Compound	Case	Method	Remark	Result
freestanding (0001)-oriented film of wurtzite ZnO (P63mc, 10 cation layers thick)	(2×2) surface cell, OH⁻ on the positive face and H⁺ on the negative face, 2 of each added per 36 Å²	r2SCAN+rVV10	not checked against measurements; sensitive to the arrangement of H; the k-mesh can miss a band edge	ionization energy I at the face with positive polarization charge 4.26 eV; E$_{vac}$ − E$_{VBM}$ at the negative polar surface 4.32 eV; electron affinity of the positive polar surface 3.35 eV; E$_{ea}$ (negatively polarised face) 3.42 eV; theoretical E$_{gap}$ (counting any surface states) 0.91 eV
a free-standing (111) film of 8 cation layers cut from non-polar orthorhombic (Pbcn) Hf0.5Zr0.5O2	indexed on a 4.9 × 5.7 × 5.2 Å cell, Hf and Zr in alternate planes, bare	one-shot HSE06 on r2SCAN+rVV10 orbitals and geometries	this method missed its lab check; it may have no barrier to the lower form; only metastable; the k-mesh can miss a band edge	ionization energy from the bulk VBM at the surface with the higher vacuum level 8.62 eV; E$_{vac}$ − E$_{VBM}$(bulk) on the side with the lower vacuum level 8.37 eV
freestanding (001)-oriented HfO$_{2}$ thin film 6 cation layers thick, cut from the ferroelectric orthorhombic Pca2_1 phase	polar c axis, 2 H$_{2}$O adsorbed on each surface per 26 Å² cell, surfaces labeled by the as-cut polarization	HSE06 on r2SCAN+rVV10 geometries	not checked against measurements; the film left that phase as it relaxed, and what it became depends on the search; sensitive to the arrangement of H; the k-mesh can miss a band edge	ionization energy I at the face with positive polarization charge 5.57 eV; E$_{vac}$ − E$_{VBM}$ at the negative polar surface 6.03 eV